Simulation summary

A Zn atom (neighbours O at 2.02, 2.03, 2.03 and 2.07 Å; nearest metal Zn at 2.88 Å; 1.96 Å from the defect) at an O vacancy (charge +1; the missing O was bonded to 1 Ga and 2 Zn; nearest metals Ga at 1.8 Å, Zn at 2.0 Å, Zn at 2.3 Å, Zn at 3.1 Å and Zn at 3.1 Å) in amorphous oxide with a metal composition of In:Ga:Zn = 1:1:4 was studied in LAK on r2SCAN geometries (remark: not checked against measurements; a learned potential made the glass; the isotropic part lacks core polarization; this form is never the stable one in HSE06), where its contact hyperfine coupling to the Zn-67 nucleus equals 12.6 MHz, its smallest-magnitude ⁶⁷Zn A-tensor principal component equals 7.4 MHz, its intermediate-magnitude ⁶⁷Zn A-tensor principal component equals 11.3 MHz and its largest-magnitude principal component of the zinc-67 hyperfine interaction equals 18.9 MHz.